DFT results

Compound	Space group	Case	Functional	Remark	E(+/0) - E_VBM [eV]	E_CBM - E(+/0) [eV]
Cu2O	Pn-3m	Mg on Cu's site next to a vacancy of O	hybrid DFT (HSE06)	Mg_Cu–v_O(+1) has rearranged away from the named sites; Mg_Cu–v_O(0) has rearranged away from the named sites	1.42	0.61